Calculated properties

cubic GaP, Ga<sub>i</sub>, charge +2, spin 1/2, about Td symmetry, nucleus: P with 5 Ga at 2.41 to 2.46 Å, 2.41 Å from the atom with the most spin, mean of 4 alike
functional: r2SCAN on HSE06 geometries
remark: the isotropic part lacks core polarization
isotropic ³¹P hyperfine coupling constant: 76.7 MHz
anisotropic part of the ³¹P hyperfine tensor, (A∥ − a<sub>iso</sub>)/2: 5.70 MHz